## rhombohedral Sc$_3$Te$_4$ (#166)
r2SCAN+rVV10 results
formation energy: -1.35 eV/atom

## Ti4Fe7Si (P-3m1)
r2SCAN results
mean energy of a set of vacancies: 2.18 eV